crystal  theory  remark  distance to the nearest Ni atom (at the easiest hop's saddle) [Å]  height above the clean surface's outermost atom (at the easiest hop's saddle) [Å]  Bader charge (at the easiest hop's saddle) [e]  magnitude of its Hirshfeld spin moment (at the easiest hop's saddle) [μB]
Co/Ni(2 ML)/Ru(0001) (single adatom, pseudomorphic film)  DFT-PBEsol  the added element's arrangement is assumed  2.17  -0.03  0.06  1.84